Calculated properties

r2SCAN meta-GGA predicts that the V_Si–He complex in zirconium disilicide [Cmcm] (symmetry-distinct Si site of lowest energy, 4 He–Zr and 6 He–Si contacts) (remark: not checked against measurements) has a binding energy of interstitial He to the vacancy (positive if they attract, without zero-point energy) of 1.80 eV and a binding energy of interstitial He to the vacancy (positive if they attract, with zero-point energy) of 1.85 eV.

ωB97M-V/SMD//B3LYP-D4 gives the aqueous-phase hydrolysis of the Ge-Si linkage by water in the GeH2(SiH3)-SiH3 cluster representing SiGe (pure water, 4 explicit water molecules added, direct reaction, no adduct formed) (remark: this method missed its lab check) an electronic energy of the reactant complex relative to the separated reactants of -22.8 kJ/mol, an electronic energy of the intermediate relative to the separated reactants (with the bond broken and a new group on the center) of 139.1 kJ/mol, an electronic energy of the second transition state relative to the separated reactants (Ge-O breaks and H transfer) of 145.0 kJ/mol and an electronic energy of the product complex relative to the separated reactants of -9.9 kJ/mol.

transition-state theory on PBEsol predicts that a single Cl adatom on the Mo(100) surface (remark: the same calculation in r2SCAN+rVV10 missed its lab check on barriers; only a scale, as the barrier is under 3 kT) has a rate per path of hopping in the easiest direction (250 °C) of 1.5e+11 s⁻¹ and a rate per path of hopping in the easiest direction (400 °C) of 2.8e+11 s⁻¹.

harmonic transition-state theory on RPBE//rev-vdW-DF2 gives CH3CH(CH3)OH* dissociation to CH3CH(CH3)O* and H* on the Rh(111) surface with 1.9 preadsorbed EtCp ligands per nm² (simulation cell of 1.57 nm² in the surface plane) (remark: may be too fast, as any rise to the separated fragments isn't counted) a log10 of the forward rate constant in s⁻¹ (200 °C) of 5.7, a log10 of the forward rate constant in s⁻¹ (300 °C) of 6.8 and a log10 of the forward rate constant in s⁻¹ (400 °C) of 7.7.

HSE06 on r2SCAN geometries predicts that an In atom (neighbours O at 2.07, 2.15, 2.23 and 2.27 Å; nearest metal Ga at 3.15 Å; 5.0 Å from the defect) at an O vacancy holding one H (charge 0; as H on metal; the missing O was bonded to 3 Ga; nearest metals Ga at 1.6 Å, Ga at 2.2 Å, Ga at 2.6 Å, Ga at 2.8 Å and Ga at 3.1 Å) in amorphous In-Ga mixed oxide with a molar In-to-Ga ratio of 1:2 (remark: a learned potential made the glass; this form is never the stable one in HSE06) has a net s spin on the atom (in its PAW sphere) of 0.069 electrons, a net p spin on the atom (in its PAW sphere) of 0.042 electrons and a net d spin on the atom (in its PAW sphere) of 0.009 electrons.

r2SCAN meta-GGA gives an O atom (bonded to 2 In and 1 Zn; to 2 In and 2 Zn without the defect; 1.66 Å from the defect) at an O vacancy (charge +2; the missing O was bonded to 3 In and 1 Zn; nearest metals In at 2.2 Å, Zn at 2.4 Å, In at 2.4 Å, In at 2.5 Å and Zn at 2.8 Å) in a-InGaZnO (In:Ga:Zn = 2:1:3) (remark: such values missed their lab check; a learned potential made the glass) a quadrupole coupling C_Q of ¹⁷O of 5.26 MHz and a field-gradient asymmetry η of 0.48.

transition-state theory on PBEsol with r2SCAN+rVV10's prefactor gives a single Al adatom at a square-microfacet (A-type) step on the Mg(0001) surface (remark: the same calculation in r2SCAN+rVV10 missed its lab check on barriers; the adatom is metastable, as it's lower once it enters or rearranges the surface; the prefactor is assumed, and may be tenfold off; only a scale, as the barrier is under 3 kT) a rate per path of descending the step by exchange (250 °C) of 2.6e+11 s⁻¹ and a rate per path of descending the step by exchange (400 °C) of 4.3e+11 s⁻¹.

LAK on r2SCAN geometries predicts that a Zn atom (bonded to 4 O; 3.82 Å from the defect) at an O vacancy (charge +2; the missing O was bonded to 1 In and 3 Zn; nearest metals Zn at 2.3 Å, Zn at 2.3 Å, Zn at 2.5 Å, In at 2.5 Å and Zn at 3.1 Å) in amorphous In-Zn mixed oxide with a molar In-to-Zn ratio of 1:3 (remark: such values missed their lab check; a learned potential made the glass; includes a lasting rearrangement of the glass) has a quadrupole coupling C_Q of ⁶⁷Zn of 23.7 MHz.

rev-vdW-DF2 predicts that SiH2Cl2 adsorbed on Si-terminated NbSi2(10-12) precovered with 3.9 N(CH3)2 per nm² (1.53 nm² cell) (remark: this method missed its lab check on clean surfaces; an adsorbed state may be short-lived; it may split as it lands; it binds differently on the clean surface) has a change in adsorption energy from the clean surface (positive if weaker) of 0.58 eV.

HSE06-D3(BJ)//r2SCAN+rVV10 gives the reaction GaMe3 → GaMe2* + Me* (dissociative adsorption) on fully dehydroxylated α-quartz SiO2(0001) surface terminated by siloxane bridges (periodic cell with a 1.44 nm² cross section) (remark: not checked against measurements) an adsorption energy before reaction (negative if bound) of -0.56 eV.

r2SCAN + T-matrix gives a hafnium dopant on an aluminum site in B3 aluminum arsenide (net charge +1 e) (remark: not checked against measurements; the defect's scattering is probably a little low; a charged defect's resonance can depend on the cell's size) a lowest resonant phonon-scattering frequency (sharp or broad, from the scattering phase shifts) of 1.8 THz.

HSE06 (partly with r2SCAN force constants) + T-matrix and Boltzmann transport predicts that an interstitial iron atom in wurtzite aluminum nitride (charge state +3, 1 unpaired electron, free-carrier scattering neglected, defect concentration 1 × 10²⁰ cm⁻³) (remark: the same calculation in r2SCAN missed its lab check on dopants that give free carriers; the defect's scattering is probably a little low; leaves out scattering by the defect's spin or reorientation) has a mean phonon-defect scattering rate from the force-constant change alone (2 THz) of 0.24 ns⁻¹, a mean phonon-defect scattering rate from the force-constant change alone (3 THz) of 1.4 ns⁻¹, a mean phonon-defect scattering rate from the force-constant change alone (4 THz) of 5.1 ns⁻¹, a mean phonon-defect scattering rate from the force-constant change alone (6 THz) of 140 ns⁻¹, a mean phonon-defect scattering rate from the force-constant change alone (8 THz) of 130 ns⁻¹ and a mean phonon-defect scattering rate from the force-constant change alone (12 THz) of 210 ns⁻¹.

DFT-LDA gives layered hexagonal (held flat) GaN with Zn on 16.7% of the cation sites and Si on 16.7% of the cation sites (clamped to the wurtzite phase's (0001) plane at -2% biaxial strain, one quasi-random Ga32Zn8Si8N48 cell) (remark: not checked against measurements) a lattice constant a of 3.061 Å and a lattice constant c of 5.323 Å.

PBEsol ΔSCF on r2SCAN+rVV10 geometries gives a surface Hf atom (bonded to 6 O, and to S of the adsorbate; 1.3 Å below the adsorbate-free surface's top heavy atom) beside reacted MeSH (split into CH3S (on Hf) and H (on O)) on clean monoclinic HfO2(-111) surface (adsorbed at an areal density of 0.76/nm²) (remark: its lab check passed, but had no case like this; other products may be lower; less sure for a transition metal in a compound) a core-level Hf 4f7/2 binding-energy shift (relative to the substrate's own line) of -0.11 eV.

r2SCAN+rVV10//rev-vdW-DF2 gives NH2NH adsorbate on Ru(0001) predosed with 2.9 tmm per square nanometre (1.02 nm² cell, tmm: trimethylenemethane) (remark: the same calculation in rev-vdW-DF2 missed its lab check on clean surfaces) a formation energy (against NH3(g) and H2(g)) of 1.03 eV and a change in adsorption energy from the clean surface (positive if weaker) of 0.98 eV.

RPBE on r2SCAN geometries predicts that interstitial Sn in NbN [P-6m2] (remark: not checked against measurements; it pushes an atom of N off its site) has a solution energy (against bulk Sn) of 13.29 eV.